Task: estimate the PBE+D3(BJ) result for niobium(V) oxide in #63 (using the V2O5 cell parameters).
Answer: mean distance to the nearest neighbour 1.836 Å and mean distance from the Nb site to its 5 nearest neighbours 1.966 Å

Task: estimate the DFT-PBE result for TiCo in Pm-3m (remark: not the ground state; doubtful).
Answer: magnetic moment 0.44 μB per atom